At the DFT-HSE06 level, Al1 Pd3 [P6₃/mmc] shows a V/N of 14.6 Å^3/atom.
According to rVV10, In1 Si1 Te3 [R3̄] has a compression modulus of 28 GPa.